| Formula | System | Functional | Remark | Result |
|---|---|---|---|---|
| near-interface O vacancy complexed with 2 H atoms at Al2O3/GaN(0001) | GaN(0001)/a-Al2O3, Ga face, interface 1, distance 4.8 Å into a-Al2O3 | HSE06 hybrid DFT | one site in one model; this method missed its lab check | E_t − E_v (+2/0), GaN 2.75 eV |
| near-interface V_Ga-H defect at SiO2 on the polar faces of GaN | 3.3 Å from the SiO2/Ga-face GaN(0001) interface (interface 1), on the GaN side | TASK | one site in one model; one charge is only metastable; the defect moves or rebonds away from this site; a broken-symmetry spin state; the same calculation in HSE06 missed its lab check | E_t − E_v (+2/+1), GaN -0.81 eV |
| an N vacancy near the interface of pseudomorphic Al0.5Ga0.5N on GaN(0001) | 6.0 Å into the Al0.5Ga0.5N from interface 1, the Ga face, (0001), of GaN against Al0.5Ga0.5N, at a site bonded to 2 Al + 2 Ga | r2SCAN meta-GGA | one site in one model; one charge is only metastable; the same calculation in HSE06 missed its lab check | E_t − E_v (+1/0), GaN 2.71 eV; E_t − E_v (0/-1), GaN 3.11 eV |
| an Al vacancy near the interface of pseudomorphic Al0.25Ga0.75N on GaN(0001) | 6.1 Å into the Al0.25Ga0.75N from interface 2, the N face, (000-1), of GaN against Al0.25Ga0.75N, at a site bonded to 4 N | HISS | one site in one model; not converged with the cell's size; the same calculation in HSE06 missed its lab check | E_t − E_v (-2/-3), GaN 2.51 eV |